{"compound": "Nb3W3Ga2", "space_group": "#155", "system": "(11-20)-plane biaxial strain: +0.5%", "method": "GGA-PBEsol", "volume per atom [Å³ per atom]": 16.0}
{"compound": "Sn4C2TeSe", "space_group": "#187", "method": "HISS", "volume per atom [Å³ per atom]": 19.7}
{"compound": "La2O2Cl5", "space_group": "#65", "method": "r²SCAN", "formation energy [eV atom⁻¹]": -1.87}
{"compound": "brownmillerite-type Sr2In2O5", "system": "+1.6% (100) biaxial strain, out-of-plane dimension fixed", "method": "HSE", "calculated VBM–CBM gap [eV]": 2.25}